Calculated properties

We ran optB88-vdW//r2SCAN+rVV10 on the reaction hexyne → C6H10(HO)* (in which the surface's Si-O bond parts, with what it took from the surface in brackets; hexyne = 3-hexyne) on amorphous SiO₂ with 4.1 OH/nm² (1.45 nm² cell) (remark: r2SCAN+rVV10 missed its lab check on barriers; one patch of a glass that a learned potential made; the slab has a lower form) and found that its ΔE‡ (from the adsorbed state) is 2.02 eV and its transition-state level, with the zero of energy at the separated reactants is 1.01 eV.
We ran optB88-vdW//r2SCAN+rVV10 on the reaction Si-H* + SiH3(NSi2H6) → Si-SiH3* + disilazane on Si(100)-2×1:H, with a single H on every dimer atom (1.18 nm² cell) (remark: r2SCAN+rVV10 missed its lab check on barriers) and found that its ΔE‡ (from the adsorbed state) is 1.65 eV and its transition-state level, with the zero of energy at the separated reactants is 1.07 eV.